Computed values

When BaTaNbS6 (space group P3, #143) is calculated with r2SCAN+rVV10 shifted to the HSE06 gap, the ordinary-ray index of refraction at a wavelength of 589 nm is 3.99 and the refractive index at 589 nm for light polarized along c is 3.51.